orthorhombic ordered LaP₀.₈As₀.₂ (010) (Immm), 12.0 Å thick film
functional: HISS+SOC
remark: doubtful: this k-mesh is coarse for a metal
CBM depth below vacuum: 3.71 eV